First-principles data

amorphous 1:1:4 indium-gallium-zinc oxide, Zn atom (bonded to 4 O at 1.96 to 2.10 Å), defect-free, quenched sample 6
functional: r²SCAN
remark: such values missed their lab check; a learned potential made the glass
⁶⁷Zn C_Q: 17.6 MHz
asymmetry ηQ of the quadrupole coupling tensor: 0.47